First-principles data

Crystal  Symmetry  Theory  Formation energy [eV per atom]
IrB2  Pmmn  r2SCAN+rVV10  -0.11
TlBO₃  P6₃22, No. 182  r2SCAN+rVV10  -1.71
Rb2ZrO3  Cmce  r²SCAN  -2.57
Sc₂Ir₂Al  C2/c, No. 15  r²SCAN  -0.98
Cs₂Mg₂Mo₃O₁₂  P2₁3, No. 198  r2SCAN+rVV10  -2.47
CeHf2O6  Pmmn  r2SCAN+rVV10  -3.75
Cd2SbO2(PO4)  Cmc21  r²SCAN  -1.82
Ta₂SiAs₂  I4̄m2, No. 119  r²SCAN  -0.57
Cu2Be  I4/mmm  GGA-PBEsol  -0.08
Yb2MgSi2  P4/mbm  r2SCAN+rVV10  -0.62
PtGaSi  P4/nmm, No. 129  r²SCAN  -0.57
Ni₂Ir₃Pt₂Be₂  I4/mmm, No. 139  GGA-PBE  -0.25
Ni4CdB4  Pmmn  r²SCAN  -0.18
PrPt6B2  P6/mmm  r²SCAN  -0.69
Heusler LuAu₂In  -  r²SCAN  -0.73
Cs₃BeF₅  I4/mcm, No. 140  r²SCAN  -3.21